First-principles data

Task: estimate the rev-vdW-DF2 result for the elementary step Rh(C2H4)Cl2* + * → RhCl2* + C2H4* on Rh(111) (remark: this method missed its lab check).
Answer: activation energy from the adsorbed reactant 0.40 eV

Task: estimate the RPBE//rev-vdW-DF2 result for the formation of MoO(NH)Cl2* and H* from MoO(NH2)Cl2* on the Mo/N-terminated β-Mo2N(001) slab.
Answer: activation energy from the adsorbed reactant 1.44 eV

Q: What does RPBE//rev-vdW-DF2 give for the reaction Al(N(CH3)2)(Me-amd)* → Al(Me-amd)* + N(CH3)2* on Al-terminated RuAl(100) (Me-amd: N,N'-dimethylacetamidinate)?
A: The activation energy from the adsorbed reactant is 0.81 eV.

Q: What does r²SCAN+rVV10//rev-vdW-DF2 give for the reaction Ru(C2H5)Cp(CO)2* → Ru(C2H5)Cp(CO)* + CO* on Ru(0001) precovered with 5.0 C2H5 per nm² (slab area 1.59 × 10⁻¹⁴ cm² per cell) (remark: the same calculation in rev-vdW-DF2 missed its lab check on clean surfaces' barriers; the layer rearranges into a higher form than its reference, and a lower one may exist; the search may have missed a lower arrangement of the layer)?
A: The activation energy from the adsorbed reactant is 0.65 eV and the transition-state energy referenced to the vapour-phase reactant is -0.96 eV.

Task: estimate the r²SCAN+rVV10//rev-vdW-DF2 result for the loss of one F atom from adsorbed AlF2I to the Al/Ni-terminated NiAl(110) surface, leaving AlFI* and F* (remark: the same calculation in rev-vdW-DF2 missed its lab check; a bond is so stretched that an adsorbate may be little more than its pieces; the top lies below the separated reactants or products).
Answer: activation energy from the adsorbed reactant 0.94 eV

Q: What does RPBE//rev-vdW-DF2 give for the reaction Mo((CH3)3CN)2(N(CH3)2)2* → Mo(CH3C(CH2)(CH3)N)((CH3)3CN)(N(CH3)2)2* + H* on Mo(111)?
A: The activation energy from the adsorbed reactant is 0.60 eV and the transition-state energy referenced to the vapour-phase reactant is 0.26 eV.

Task: estimate the rev-vdW-DF2 result for CH2CCCHCHC(ads) → CHCCCHCHC(ads) + H(ads) on the Ir(211) surface (remark: this method missed its lab check).
Answer: activation energy from the adsorbed reactant 0.73 eV

Task: estimate the RPBE//rev-vdW-DF2 result for the reaction TiBr* → Ti* + Br* on Si-terminated C54-TiSi2(111) precovered with 8.8 Si per nm² (1.36 nm² cell).
Answer: activation energy from the adsorbed reactant 1.01 eV, reverse reaction barrier with respect to separately adsorbed products 0.19 eV and change in transition-state energy from the clean surface, with both energies relative to the gas 0.04 eV

Task: estimate the r²SCAN+rVV10//rev-vdW-DF2 result for the reaction SiBrCl2* → SiBrCl* + Cl* on Si-terminated hexagonal MoSi2(10-11) (remark: the same calculation in rev-vdW-DF2 missed its lab check; the surface itself rearranges).
Answer: activation energy from the adsorbed reactant 0.30 eV

Q: What does RPBE//rev-vdW-DF2 give for the reaction TiCpCl2* → TiCl2* + (Cp)* on Al-terminated γ-TiAl(110) (remark: may include the slab's own magnetism)?
A: The activation energy from the adsorbed reactant is 1.37 eV.

Q: What does rev-vdW-DF2 give for the decomposition of adsorbed Ta(NH3)Br2 to adsorbed Ta(NH3)Br and adsorbed Br on the nitrogen-terminated (10-11) face of ε-TaN (remark: this method missed its lab check)?
A: The activation energy from the adsorbed reactant is 0.10 eV.

Q: What does optB88-vdW//rev-vdW-DF2 give for the reaction CHNH* → CH* + NH* on Co(0001) (remark: the same calculation in rev-vdW-DF2 missed its lab check; the saddle has no imaginary mode on a rigid slab)?
A: The activation energy from the adsorbed reactant is 0.79 eV.

Task: estimate the optB88-vdW//rev-vdW-DF2 result for the loss of one H atom from adsorbed CH3N(CH2)CHCHNCH3 to the Co/Si-terminated CoSi(100) surface, leaving CH3N(CH)CHCHNCH3* and H* (remark: the same calculation in rev-vdW-DF2 missed its lab check).
Answer: activation energy from the adsorbed reactant 0.63 eV

Q: What does optB88-vdW//rev-vdW-DF2 give for the reaction C2H6* → 2 CH3* on Si-terminated ZrSi2(021) (axes c < a < b) (remark: the same calculation in rev-vdW-DF2 missed its lab check)?
A: The activation energy from the adsorbed reactant is 2.19 eV and the transition-state energy referenced to the vapour-phase reactant is 1.93 eV.

Task: estimate the r²SCAN+rVV10//rev-vdW-DF2 result for the loss of one H atom from adsorbed CH3CHCHC to the Ni/Si-terminated NiSi(111) surface, leaving CH3CCHC* and H* (remark: the same calculation in rev-vdW-DF2 missed its lab check).
Answer: activation energy from the adsorbed reactant 0.80 eV

Task: estimate the RPBE//rev-vdW-DF2 result for *MoO2Cl → *MoO2 + *Cl on Mo3Si(110) (Si-terminated).
Answer: activation energy from the adsorbed reactant 0.45 eV